Calculated properties

compound & space group & case & method & computed G0W0 band gap to which the spectrum is shifted [eV] \\
\hline
CsSnSbTe3 & P21/m & gap: G0W0, wavelength: 589, thickness: 500 & G0W0 from r2SCAN & 1.33 \\